Simulation summary

When HfSiC2 in P3m1 (+2% uniaxial strain along [0001]) is calculated with AM05, the hole effective mass m_h* harmonically averaged over directions is 0.611 m_e, the strain energy E_s is 2.420 meV/atom and the stress along the uniaxial loading direction (positive for tension) is 3.150 GPa.

When SbAlSe2Te in R3m is calculated with DFT-LDA (remark: doubtful: the gap is so narrow that the bands may be inverted), the hole effective mass m_h* harmonically averaged over directions is 0.196 m_e.

We ran PBEsol+D3(BJ) on Ga4Se3S in P3m1 (+2% uniaxial strain along [1-100]) and found that its hole effective mass m_h* harmonically averaged over directions is 0.205 m_e.

When monoclinic SnGe3SSe3 in Pm (+3% uniaxial strain along [001]) is calculated with DFT-LDA, the hole effective mass m_h* harmonically averaged over directions is 0.285 m_e, the strain energy E_s is 3.793 meV/atom and the stress along the uniaxial loading direction (positive for tension) is 1.767 GPa.

We ran DFT (PBE) on ScBi2FeO6 in R3 (-1% biaxial strain in the (0001) plane) and found that its hole effective mass m_h* harmonically averaged over directions is 3.417 m_e, its largest local magnetic moment (spin contribution) is 3.928 μB, its strain energy E_s is 2.338 meV/atom and its average of the two in-plane principal stresses (tension taken as positive) is -2.605 GPa.

When TiSnSi2O8 in Pmmn is calculated with DFT (PBE), the hole effective mass m_h* harmonically averaged over directions is 1.644 m_e, the maximum zone-centre vibrational frequency of the computational cell is 829.2 cm⁻¹ and the energy per atom referenced to the Immm atomic arrangement is -3.794 meV/atom.

When orthorhombic Ge2SSe in Pmn2_1 (+1.2% biaxial strain in the (010) plane) is calculated with rev-vdW-DF2 (remark: doubtful), the hole effective mass m_h* harmonically averaged over directions is 0.374 m_e.

When tetragonal Al2MoO6 in P4_2/mnm is calculated with DFT (r2SCAN), the hole effective mass m_h* harmonically averaged over directions is 1.718 m_e, the Hill-averaged shear modulus G_H is 136.0 GPa, the VRH-averaged elastic modulus E is 341.8 GPa, the elastic stiffness coefficient c11 is 321.6 GPa and the elastic stiffness coefficient c12 is 199.0 GPa.

We ran DFT (r2SCAN) on cubic thallium(I) iodide in F-43m and found that its hole effective mass m_h* harmonically averaged over directions is 1.196 m_e.

When trigonal GeSiO4 in P-3m1 is calculated with BLYP, the hole effective mass m_h* harmonically averaged over directions is 1.880 m_e.

We ran r2SCAN+D3(BJ) on GaAlPSb in Pmm2 and found that its hole effective mass m_h* harmonically averaged over directions is 0.201 m_e.

We ran LDA+U on Sr2HfTiO6 in Pmm2 (remark: doubtful) and found that its hole effective mass m_h* harmonically averaged over directions is 1.253 m_e.

We ran DFT (PBEsol) on cubic Ag2InScF6 in Fm-3m (remark: doubtful: the gap is so narrow that the bands may be inverted) and found that its hole effective mass m_h* harmonically averaged over directions is 1.702 m_e.

When rhombohedral InGaSe2 in R3m is calculated with PBE+D3 (remark: doubtful: the gap is so narrow that the bands may be inverted), the hole effective mass m_h* harmonically averaged over directions is 0.112 m_e.

When rhombohedral Al2PAs in R3m is calculated with PW91, the hole effective mass m_h* harmonically averaged over directions is 0.279 m_e.

We ran DFT (PBE) on rhombohedral Sc8AlGaN10 in R-3m (remark: doubtful: the gap is so narrow that the bands may be inverted) and found that its hole effective mass m_h* harmonically averaged over directions is 0.530 m_e.